| crystal | symmetry | functional | remark | energy of formation [eV/atom] |
|---|---|---|---|---|
| WTiGe4 | F222, no. 22 | DFT-LDA | - | -0.24 |
| Ca2BiI | R-3m | GGA-PBEsol | - | -1.24 |
| Zn5S2SeTe2 | C2/m | r2SCAN meta-GGA | - | -0.45 |
| SnCdMgSeS2 | Cm, no. 8 | GGA-PBEsol | - | -0.77 |
| BiAgLi2F6 | R3, no. 146 | optB88-vdW | doubtful: it includes the strain energy of another functional's geometry | -2.51 |
| Rh4Ni2AlIn5 | I4/mmm | MACE-MPA-0 (machine-learned potential) | - | -0.40 |
| V2HfC3 | P-3m1, no. 164 | SevenNet-l3i5 (machine-learned potential) | - | -0.61 |
| Ag5Ti | P4/mmm, no. 123 | MACE-MPA-0 (machine-learned potential) | - | 0.02 |
| TiNbGe | Ima2 | HSE06 hybrid DFT | doubtful: it includes the strain energy of another functional's geometry | -0.59 |
| Mg4Cl3FAt4 | I-42m | r²SCAN+rVV10+SOC | - | -1.42 |
| CaMgSe2 | R3m, no. 160 | GGA-PBEsol | - | -1.43 |
| InCu4Ca | F-43m, no. 216 | PET-OMAD-S (machine-learned potential) | - | -0.18 |
| GaRbF3 | P-1, no. 2 | GGA-PBEsol | - | -2.58 |
| Cu4IrHf | F-43m, no. 216 | r2SCAN meta-GGA | - | -0.30 |
| Mg2Lu2Zr | I4/mmm | r²SCAN+SOC | - | -0.05 |
| Al2Sr | I41/amd, no. 141 | HSE06 hybrid DFT | - | -0.23 |